At the r²SCAN level, YNi6As4 (P-6m2) shows a mean Bader charge on yttrium atoms of 1.70 e, a mean Bader charge on nickel atoms of 0.06 e and a mean Bader charge on arsenic atoms of -0.52 e.